Simulation summary

At the r2SCAN level, an isolated Al solute atom in orthorhombic SrRuO3 (remark: it replaces Ru) shows a solution energy at the solubility limit of 0.08 eV and a solute relaxation volume of -6.8 Å³ per solute atom.

At the r2SCAN with HSE06 band edges level, a vacant selenium site (Va_Se) in Be4Te3Se (space group P-4m2) (under the most favorable growth conditions for the defect) shows a midgap formation energy of 3.13 eV.

According to r2SCAN, C on Ga's site next to P on N's site in wurtzite GaN (space group P63mc) (remark: C_Ga–P_N(+1) can rearrange into a lower defect; C_Ga–P_N can rearrange into a lower defect; at or just beyond a band edge in HSE06) has a (0/+1) level relative to the valence band maximum of 2.53 eV.

At the r2SCAN level, a (101) slab of EuRhSi3 (space group I4mm) (top layer Si, then Si and Rh) shows a work function φ of 4.87 eV.

According to HSE06, the (010) surface of C18H12CuKN2O2 (space group P-1) (ending in H over H (out of CH), half a plane of H, C, half a plane of C, C (out of C2H), half a plane of C, half a plane of C, H, CH (out of C2H), half a plane of C, H, N, half a plane of H, C (out of CH), H, 2 C, C and H, from the bulk band edges) has a conduction band minimum below the vacuum level of 1.89 eV.

At the r2SCAN+rVV10 level, a (001) slab of beta-V2O5 (space group P21/m) (top layer half a layer of O, then O, from the bulk band edges) shows an ionisation energy of 9.05 eV.

At the HSE06 level, the nitrogen–hydrogen complex (N_O–H_i) in monoclinic ZrO2 (space group P21/c) (remark: N_O–H_i(+5) may not be converged) shows a metastable (+4/+5) level relative to the valence band maximum of 1.39 eV and a metastable (+4/+5) level's depth below the conduction band minimum of 3.81 eV.

At the r2SCAN level, a (11-20) slab of TmMnGe (space group P-62m) (top layer Mn, then 2 Tm and, on the other side, top layer 2 Mn, then 3 Ge) shows an average surface energy of 1.41 J/m2 and a mean direction-averaged surface stress (tensile positive) of 0.7 N/m.